Simulation summary

Calculations on a recoil event initiated on the aluminum sublattice of aluminum antimonide (AlSb) (F$\bar{4}$3m, no. 216) (bonded to 4 Sb, 144-atom cell at 0 K, kicked along [0.34 0.92 -1], 49° from pointing at a bonded neighbour, on a line that passes 1.1 Å from the Al atom 4.2 Å ahead) with r²SCAN molecular dynamics (remark: not checked against measurements; from the kinematics of one head-on collision with a free atom) yield a minimum H ion energy to give the threshold recoil (for any lasting damage) of 52.1 eV, a minimum He ion energy to give the threshold recoil (for any lasting damage) of 16.1 eV, a minimum B ion energy to give the threshold recoil (for any lasting damage) of 8.86 eV, a minimum F ion energy to give the threshold recoil (for any lasting damage) of 7.47 eV, a minimum Ar ion energy to give the threshold recoil (for any lasting damage) of 7.52 eV and a minimum As ion energy to give the threshold recoil (for any lasting damage) of 9.30 eV.